amorphous In-Ga-Zn-O (In:Ga:Zn = 2:1:3), H atom (neighbours Zn at 1.72 Å (which has 4 O), Zn at 1.81 Å (4 O); nearest O at 2.57 and 2.65 Å; H at 1.59 Å) at two interstitial H from a split H2 (charge 0; as one H on metal and a hydroxyl; the metals nearest to either H are Zn at 1.7 Å, Zn at 1.8 Å, Zn at 2.2 Å, In at 2.6 Å and In at 2.8 Å) / LAK on r²SCAN geometries (remark: such values missed their lab check, which had only other elements; a learned potential made the glass) / C_Q(²H) 0.048 MHz / asymmetry parameter η of the electric field gradient tensor 0.34
hydroxyl-terminated β-Ga2O3(010), 5.8 terminal OH and 5.8 bridging OH per nm², reaction O-H* + Sn(OMe)4 → O-Sn(OMe)3* + MeOH (first ligand exchange), surface cell area 1.37 nm² / ωB97M-V//r²SCAN+rVV10 (remark: r2SCAN+rVV10 missed its lab check on barriers; a higher saddle may lie on the way; other bonds change too) / activation energy from the adsorbed state 1.64 eV
gas-phase dissociative electron attachment e⁻ + TiPh(OMe)3 → Ti(OMe)3⁻ + Ph / PBE0-D3(BJ)//ωB97X-D3(BJ) (remark: not checked against measurements) / minimum energy thermochemically required for the reaction at 0 K 2.86 eV
amorphous indium zinc oxide with an atomic In:Zn ratio of 5:1, O atom (bonded to 3 In; 3.40 Å from the defect) at an O vacancy with one H 2.8 Å away (charge -1; as H on metal; the missing O was bonded to 2 In and 1 Zn; the metals nearest to the vacant site are In at 1.8 Å, Zn at 1.9 Å, In at 2.5 Å, Zn at 2.7 Å and In at 3.6 Å) / DFT-r2SCAN (remark: such values missed their lab check; a learned potential made the glass; it may ionize in a larger cell; metals trap two of the electrons, and in HSE06 such forms are almost never as stable as charge +1; the sign means little, as η is near 1) / ¹⁷O quadrupolar coupling constant C_Q 3.22 MHz / asymmetry parameter η of the electric field gradient tensor 0.95
β-silicon nitride, substitutional Tc on the Si site, charge 0, spin 1/2, about Cs symmetry, nucleus: N with 2 Si at 1.70 to 1.71 Å and 1 Tc at 1.90 Å, 1.9 Å from the atom with the most spin, mean of 2 alike / PBEsol on HSE06 geometries / ¹⁴N Fermi contact hyperfine constant -0.27 MHz / axial part b of the ¹⁴N hyperfine interaction (A∥ = a_iso + 2b) 5.38 MHz / ¹⁴N nuclear quadrupole coupling constant -1.25 MHz / Voronoi spin population of the atom 0.107 electrons
clean Si(001)-2×1, band of the umbrella of CH3 bonded to Si (one mode per cell) at the reacting site after the step SiH3CH3(g) → SiH2CH3* + H* (at neighbouring atoms of two dimers in one row (bare Ge and bare Ge)), 2.4 nm² cell / r²SCAN+rVV10 (remark: not checked against measurements; the product may have lower forms) / infrared intensity per cell for polarization perpendicular to the surface 2.1 km/mol
substrate-free Hf0.5Zr0.5O2 film with a thickness of 6 cation layers, cut parallel to the (001) plane of the polar Pca21 crystal, polar c axis, alternating Hf and Zr planes, 2 H2O adsorbed on each surface per 26 Å² cell, surfaces labeled by the as-cut polarization / r²SCAN+rVV10 (remark: not checked against measurements; the film left that phase as it relaxed, and what it became depends on the search) / cation-plane spacing d(1–2), numbered inwards from the face at the positive end of the polarisation 2.769 angstrom / cation-plane spacing d(2–3), numbered inwards from the face at the positive end of the polarisation 2.348 angstrom / cation-plane spacing d(3–4), numbered inwards from the face at the positive end of the polarisation 2.811 angstrom / cation-plane spacing d(4–5), numbered inwards from the face at the positive end of the polarisation 2.342 angstrom / cation-plane spacing d(5–6), numbered inwards from the face at the positive end of the polarisation 2.781 angstrom
first transition state in the aqueous cleavage of the Si-O bond of Si-OH at a corner of the cage Si4O6, whose other corners bear H (a cluster model of SiO2) by acid hydrolysis with H3O⁺, 3 further explicit waters, etchant at 1 mol/L, associative path; at this point: Si-O forms / B3LYP-D4/C-PCM / d(Si–O) for the bond to the leaving group 1.614 angstrom / unsigned wavenumber of the imaginary mode 97 cm⁻¹ / forming Si–O bond distance 2.503 angstrom / angle between the incoming and leaving groups at the reaction center 76 degrees
clean (101)-oriented anatase-type TiO2 surface, surface Ti atom (bonded to 5 O, and to C of the adsorbate; 0.7 Å below the adsorbate-free surface's top heavy atom; one of 2 alike) beside intact adsorbed MgCp2, adsorbed at a surface density of 0.86 × 10¹⁴ per cm² / r²SCAN+rVV10 (remark: partly dissociated, with a bond stretched by over 18%) / minimum bond distance r_min(Ti–O) 1.84 angstrom / length of the longest titanium–oxygen bond 2.08 angstrom / titanium–carbon bond distance to the adsorbate 2.49 angstrom
m-hafnium oxide, Mg-Sc pair (Mg_Hf–Sc_Hf), most stable configuration of each charge state / DFT-r2SCAN (remark: its two charges lie on unlike sites or axes; not checked against measurements) / (0/-1) charge transition level above the VBM 0.35 eV / linear pressure coefficient of ε(0/-1) − E_VBM -2 meV/GPa / d[E_C − ε(0/-1)]/dP 7 meV/GPa
bare, unpassivated (110) GaAs, N atom (bonded to 3 H, and to Ga of the surface) of intact adsorbed NH3, adsorbed at a surface density of 0.74 × 10¹⁴ per cm² / PBEsol ΔSCF on r²SCAN+rVV10 geometries (remark: not checked against measurements) / N 1s binding energy shift relative to N bonded to 3 H in gas-phase NH3 -0.26 eV
Mg-doped tetragonal (P42/nmc) ZrO2 with Mg on 6.25% of cation sites and compensating vacancies on 3.12% of O sites, film constrained in plane to the (001) net of the polar phase, biaxially strained by 0%, own lowest-energy orientation, alloy modeled by one Zr30Mg2O62 SQS / HSE06 on r²SCAN+rVV10 geometries (remark: not checked against measurements; the polar phase is strongly distorted) / highest occupied state relative to that of the polar Pca2_1 film (anion alignment) -0.18 eV / conduction band minimum relative to that of the polar Pca21 film (aligned at the anions) 0.00 eV
P vacancy near the Al2O3/In-terminated InP(001) interface, depth 2.0 Å into InP from interface 1 (top cation-terminated InP(001)/Al2O3 interface), bonded to 4 In / DFT-r2SCAN (remark: one site in one model; includes a wider rearrangement of the stack; the same calculation in HSE06 missed its lab check) / U_eff = E(q+1) + E(q−1) − 2E(q) at q = +2 -1.14 eV
atomic sulfur (one atom) on a freestanding monolayer h-BN nanosheet with a single B-site vacancy, at the penetration transition state / HSE06-D3(BJ) on r²SCAN+rVV10 geometries / total magnetic moment μ_tot (spin contribution) 1 μ_B / calculated occupied–unoccupied gap at the Brillouin-zone centre (71-atom periodic sheet) 2.10 eV
HfO2 (polar orthorhombic Pca2₁) doped with Y on 6.25% of the cation sublattice and charge-balanced by vacancies on 1.56% of O sites, -2% biaxially strained (001) film, disorder represented by a single Hf30Y2O63 SQS, concerted polarization flip via Pbcm as the oxygens pass between cations from one side of their plane to the other / HSE06 on r²SCAN+rVV10 geometries (remark: not checked against measurements) / ferroelectric switching barrier 164.6 meV per formula unit
O2 on CO-precovered Rh(111) (9.9 CO/nm²), 1.01 nm² surface supercell / rev-vdW-DF2 (remark: this method missed its lab check on clean surfaces; an adsorbed state may be short-lived) / E_ads − E_ads(clean surface), positive if weaker 0.66 eV
amorphous gallium zinc oxide with an atomic Ga:Zn ratio of 1:5, O atom (bonded to 4 Zn; 2.92 Å from the defect) (the higher in coupling of 2 such) at an O vacancy holding one H (charge +1; as H on metal; the missing O was bonded to 5 Zn; nearest metals Zn at 1.9 Å, Zn at 2.3 Å, Zn at 2.3 Å, Zn at 2.4 Å and Zn at 2.7 Å) / DFT-r2SCAN (remark: such values missed their lab check; a learned potential made the glass) / ¹⁷O quadrupolar coupling constant C_Q -2.99 MHz / asymmetry parameter η of the electric field gradient tensor 0.78
wurtzite aluminum nitride, Hf-vacancy pair (Hf_Al–V_N), μ_tot(q = 0) = 2 μB, μ_tot(q = -1) = 1 μB / DD-r²SCAN (remark: such values missed their lab check) / spectral width of the emission at T = 0 K (e⁻ capture, initial q = 0) 0.51 eV / PL FWHM (0 K, hole capture, initial charge -1) 0.53 eV
IrAl [#221], Br bound to the Ir vacancy, Br adjacent to 8 Al and 5 Ir / DFT-r2SCAN (remark: the real crystal is probably full of vacancies, unlike this ideal one; rough, from a coarse k-mesh) / relaxation volume 10.7 Å^3
4H-SiC [P63mc], Si on C's site next to a vacancy of C, on the quasi-cubic site of C and the quasi-cubic site of C, net spin 1 μB at charge -1 and 0 μB at charge -2 / HISS + one-dimensional multiphonon theory with HSE06 coupling (remark: the same atoms are lower as another defect; it has rearranged away from the named sites; the carrier changes its orbital on the way; one vibration describes it poorly; such values missed their lab check badly, and real capture can be far faster) / electron-capture cross section of the -1 charge state at 300 K, direct multiphonon process 8.9e-20 cm²
amorphous In-Ga-Zn oxide (In:Ga:Zn = 1:3:2), O atom (bonded to 1 Ga and 3 Zn at 1.81 to 2.17 Å), defect-free, quenched sample 8 / HSE06 on r²SCAN geometries (remark: such values missed their lab check; a learned potential made the glass) / ¹⁷O quadrupolar coupling constant C_Q 3.78 MHz
layered Ruddlesden-Popper perovskite Sr4Hf3O10, pseudomorphic (001) layer, equibiaxial strain 0%, crystal symmetry P21/c / DD-PBE0 on r²SCAN+rVV10 geometries (remark: not checked against measurements; the Ruddlesden-Popper cell can't hold tilts that may lower it) / calculated E_g 6.43 eV
additional W atom in organosilicate glass (SiCOH) containing one CH3 group for every three Si, charge state +2, E_F at midgap, averaged over the lowest-energy site of each cell / PBEsol on r²SCAN geometries (remark: not checked against measurements; the glass is a bond-switching model) / solution energy referenced to bulk W 7.48 eV / solution energy relative to a free tungsten atom -1.67 eV
the reactant complex of the gas-phase ligand exchange TaBr5 + Al(N(CH3)2)3 → Ta(N(CH3)2)Br4 + Al(N(CH3)2)2Br, singlet / r²SCAN-D4//ωB97X-D3(BJ) (remark: not checked against measurements) / ΔH_298 with respect to the isolated reactants -42.8 kJ/mol